Simulation summary

Crystal & Case & Method & Remark & N IAO charge (ground state) [e] \\
\hline
Si3N4 on the polar faces of Al0.25Ga0.75N & N atom (bonded to 3 Si at 1.73 to 1.79 Å; 5.7 Å into the amorphous Si3N4 from the interface at the metal face (0001) of Al0.25Ga0.75N) in a stack & DFT-HSE06 & one small model of the interface & -1.11 \\